| Formula | System | Theory | Remark | σ_xx of the identically strained bulk (x ∥ 5.01 Å in-plane lattice vector, tensile > 0) [GPa] | in-plane stress perpendicular to the 5.01 Å cell edge in the bulk crystal at the same strain (tensile positive) [GPa] | Unsigned in-plane shear stress of the strain-matched bulk in the direction of the 5.01 Å cell edge [GPa] | Diagonal component of the surface stress tensor along the 5.01 Å cell edge (tension positive) [N/m] | Surface stress in the in-plane direction orthogonal to the 5.01 Å edge of the surface cell (positive values tensile) [N/m] | Absolute value of the shear surface stress τ_xy with x parallel to the 5.01 Å lattice vector [N/m] |
|---|---|---|---|---|---|---|---|---|---|
| Pca2_1 ZrO₂ (110) slab in vacuum (8 cation layers) | polar axis c, at -1.5% biaxial strain, bare | r2SCAN+rVV10 | not checked against measurements | -6.25 | -6.83 | 0.02 | -2.64 | 0.89 | 0.01 |